At the SevenNet-0 (machine-learned potential) level, ScHfO (P4/nmm) shows a bulk modulus of 160 GPa.

According to PBEsol, NaLi5Cl3Br3 (P1) has a bulk modulus of 21 GPa.

At the PBEsol level, Nb₆Al₂InC₃ (Cm) shows a bulk modulus of 180 GPa.

According to SevenNet-l3i5 (machine-learned potential), AgAcPb₂Se₄ (I4/mmm) has a bulk modulus of 42 GPa.

At the MACE-MPA-0 (machine-learned potential) level, MgCd₂Zn₃Se₆ (P3m1) shows a bulk modulus of 47 GPa.

At the HSE12 level, Cu₄Sb (I4/m) shows a bulk modulus of 103 GPa.

According to PET-OMat-S (machine-learned potential), Hf₅ScRu₄Ga₂ (I4/mmm) has a bulk modulus of 147 GPa.

According to PBEsol, K2Cd2SSe2 (C2/m) has a bulk modulus of 21 GPa.